r²SCAN run on ordered HfGa1.5Al0.5 (Cmmm, no. 65) finished: electrons per atom (filled shells, Hf 5d) = 3.3, band centre from the Fermi level (filled shells, Hf 5d) = -2.48 eV, electrons per atom (filled shells, Ga 4s) = 1.0, band centre from the Fermi level (filled shells, Ga 4s) = -6.88 eV, electrons per atom (filled shells, Ga 4p) = 2.1, band centre from the Fermi level (filled shells, Ga 4p) = -3.61 eV
r²SCAN run on CsCN3O6 (P21/c) finished: electrons per atom (filled shells, O 2p) = 4.4, band centre from the valence band top (filled shells, O 2p) = -3.18 eV
r²SCAN+rVV10 run on RbCaAlTe3 (Cmcm, no. 63) finished: electrons per atom (filled shells, Rb 4p) = 6.0, band centre from the valence band top (filled shells, Rb 4p) = -11.11 eV, electrons per atom (filled shells, Al 3p) = 1.9, electrons per atom (filled shells, Te 5s) = 1.8, band centre from the valence band top (filled shells, Te 5s) = -10.38 eV, electrons per atom (filled shells, Te 5p) = 4.9
r²SCAN+rVV10 run on AgGa2Te4 (P-42m) finished: electrons per atom (filled shells, Ag 4d) = 9.8, band centre from the Fermi level (filled shells, Ag 4d) = -4.19 eV, electrons per atom (filled shells, Ga 4s) = 1.1, band centre from the Fermi level (filled shells, Ga 4s) = -7.15 eV, electrons per atom (filled shells, Ga 4p) = 1.9, electrons per atom (filled shells, Te 5s) = 1.7
r²SCAN run on PdAu6In (Amm2, no. 38) finished: electrons per atom (filled shells, In 5p) = 2.4, band centre from the Fermi level (filled shells, In 5p) = -4.23 eV
r²SCAN run on BaNi4Sb2 (R-3m) finished: electrons per atom (filled shells, Ba 5p) = 6.0, band centre from the Fermi level (filled shells, Ba 5p) = -14.18 eV, electrons per atom (filled shells, Ni 3d) = 9.0, band centre from the Fermi level (filled shells, Ni 3d) = -1.76 eV, electrons per atom (filled shells, Sb 5s) = 1.7, band centre from the Fermi level (filled shells, Sb 5s) = -10.15 eV
r²SCAN+U run on CuPdF4 (Pnc2, no. 30) finished: electrons per atom (filled shells, Cu 3d) = 9.1, band centre from the valence band top (filled shells, Cu 3d) = -3.73 eV, electrons per atom (filled shells, Pd 4d) = 8.3, band centre from the valence band top (filled shells, Pd 4d) = -1.87 eV, electrons per atom (filled shells, F 2p) = 5.7, band centre from the valence band top (filled shells, F 2p) = -4.13 eV
r²SCAN run on Na2PaPuS4 (P2/m, no. 10) finished: electrons per atom (filled shells, Pa 6d) = 2.4, electrons per atom (filled shells, Pa 5f) = 1.8, band centre from the Fermi level (filled shells, Pa 5f) = -1.30 eV, electrons per atom (filled shells, Pu 6d) = 1.9, electrons per atom (filled shells, Pu 5f) = 5.5, band centre from the Fermi level (filled shells, Pu 5f) = -0.95 eV
r²SCAN run on LaScCo10 (Pmmm, no. 47) finished: electrons per atom (filled shells, La 5d) = 2.6, band centre from the Fermi level (filled shells, La 5d) = -2.77 eV, electrons per atom (filled shells, La 4f) = 0.2, band centre from the Fermi level (filled shells, La 4f) = -1.88 eV, electrons per atom (filled shells, Sc 3d) = 1.9, band centre from the Fermi level (filled shells, Sc 3d) = -2.61 eV
r²SCAN+rVV10 run on FeVTe3 (P21/m, no. 11) finished: electrons per atom (filled shells, Fe 3d) = 6.6, band centre from the Fermi level (filled shells, Fe 3d) = -3.46 eV, electrons per atom (filled shells, V 3d) = 3.9, band centre from the Fermi level (filled shells, V 3d) = -1.84 eV, electrons per atom (filled shells, Te 5s) = 1.9, band centre from the Fermi level (filled shells, Te 5s) = -11.38 eV
r²SCAN run on Pd12Au3Ga (P4/mmm, no. 123) finished: electrons per atom (filled shells, Pd 4d) = 9.3, band centre from the Fermi level (filled shells, Pd 4d) = -2.40 eV, electrons per atom (filled shells, Au 5d) = 9.7, band centre from the Fermi level (filled shells, Au 5d) = -4.02 eV, electrons per atom (filled shells, Ga 4s) = 1.2, band centre from the Fermi level (filled shells, Ga 4s) = -6.96 eV
r²SCAN run on TiAg4 (I4/m, no. 87) finished: electrons per atom (filled shells, Ti 3d) = 2.9, band centre from the Fermi level (filled shells, Ti 3d) = -1.57 eV, electrons per atom (filled shells, Ag 4d) = 9.8, band centre from the Fermi level (filled shells, Ag 4d) = -5.21 eV
r²SCAN+rVV10 run on NaGaP2Se6 (P-31c) finished: electrons per atom (filled shells, Ga 4s) = 1.1, band centre from the valence band top (filled shells, Ga 4s) = -6.40 eV, electrons per atom (filled shells, Ga 4p) = 1.8, electrons per atom (filled shells, P 3p) = 3.1, electrons per atom (filled shells, Se 4p) = 4.4, band centre from the valence band top (filled shells, Se 4p) = -2.04 eV
r²SCAN run on Y2AuGa3 (Fmmm, no. 69) finished: electrons per atom (filled shells, Y 4d) = 2.0, band centre from the Fermi level (filled shells, Y 4d) = -2.48 eV, electrons per atom (filled shells, Au 5d) = 9.5, band centre from the Fermi level (filled shells, Au 5d) = -5.31 eV, electrons per atom (filled shells, Ga 4s) = 1.1, band centre from the Fermi level (filled shells, Ga 4s) = -7.07 eV
r²SCAN run on LaCe2AcN4 (P2/m) finished: electrons per atom (filled shells, N 2p) = 3.9, band centre from the Fermi level (filled shells, N 2p) = -2.53 eV
r²SCAN+rVV10 run on Rb2ZnBiH (P21/m, no. 11) finished: electrons per atom (filled shells, Rb 4p) = 6.0, band centre from the valence band top (filled shells, Rb 4p) = -11.91 eV, electrons per atom (filled shells, Zn 3d) = 10, band centre from the valence band top (filled shells, Zn 3d) = -6.90 eV, electrons per atom (filled shells, Bi 6s) = 1.8, band centre from the valence band top (filled shells, Bi 6s) = -9.79 eV
r²SCAN run on Y2RuAl (P4/mmm, no. 123) finished: electrons per atom (filled shells, Y 4d) = 2.1, band centre from the Fermi level (filled shells, Y 4d) = -1.88 eV, electrons per atom (filled shells, Ru 4d) = 7.4, band centre from the Fermi level (filled shells, Ru 4d) = -1.72 eV, electrons per atom (filled shells, Al 3p) = 2.2, band centre from the Fermi level (filled shells, Al 3p) = -1.85 eV
r²SCAN run on Pd3Pt2Bi2 (C2/m, no. 12) finished: electrons per atom (filled shells, Bi 6p) = 3.0, band centre from the Fermi level (filled shells, Bi 6p) = -4.02 eV
r²SCAN+rVV10 run on TlAgGa2Cl8 (R-3, no. 148) finished: electrons per atom (filled shells, Tl 6s) = 2.0, band centre from the valence band top (filled shells, Tl 6s) = -3.39 eV, electrons per atom (filled shells, Tl 6p) = 0.6, electrons per atom (filled shells, Ag 4d) = 9.9, band centre from the valence band top (filled shells, Ag 4d) = -1.33 eV, electrons per atom (filled shells, Ga 4s) = 0.9
r²SCAN+rVV10 run on Y2GeSe (I41/amd, no. 141) finished: electrons per atom (filled shells, Y 4d) = 2.0, electrons per atom (filled shells, Ge 4s) = 1.4, band centre from the Fermi level (filled shells, Ge 4s) = -7.84 eV, electrons per atom (filled shells, Ge 4p) = 3.3, band centre from the Fermi level (filled shells, Ge 4p) = -1.37 eV, electrons per atom (filled shells, Se 4p) = 4.6
r²SCAN+rVV10 run on RbCuTeSe3 (P21/m, no. 11) finished: electrons per atom (filled shells, Rb 4p) = 6.0, band centre from the Fermi level (filled shells, Rb 4p) = -11.83 eV, electrons per atom (filled shells, Cu 3d) = 9.8, band centre from the Fermi level (filled shells, Cu 3d) = -2.20 eV, electrons per atom (filled shells, Te 5s) = 2.0, band centre from the Fermi level (filled shells, Te 5s) = -12.20 eV
r²SCAN+rVV10 run on C12H12Br2Cl2CuN2 (P-1) finished: electrons per atom (filled shells, C 2p) = 2.8, band centre from the valence band top (filled shells, C 2p) = -5.69 eV, electrons per atom (filled shells, Br 4p) = 5.6, band centre from the valence band top (filled shells, Br 4p) = -1.31 eV, electrons per atom (filled shells, Cl 3p) = 5.0, band centre from the valence band top (filled shells, Cl 3p) = -4.14 eV
r²SCAN run on Ag3Mo3O9(AsO4) (P-1, no. 2) finished: electrons per atom (filled shells, Ag 4d) = 9.9, band centre from the valence band top (filled shells, Ag 4d) = -1.39 eV, electrons per atom (filled shells, Mo 4d) = 3.4, band centre from the valence band top (filled shells, Mo 4d) = -5.18 eV, electrons per atom (filled shells, As 4s) = 0.5, band centre from the valence band top (filled shells, As 4s) = -9.60 eV
r²SCAN run on NaAsTeO6 (P-31c, no. 163) finished: electrons per atom (filled shells, Te 5p) = 1.3, band centre from the valence band top (filled shells, Te 5p) = -4.88 eV, electrons per atom (filled shells, O 2p) = 4.9, band centre from the valence band top (filled shells, O 2p) = -2.03 eV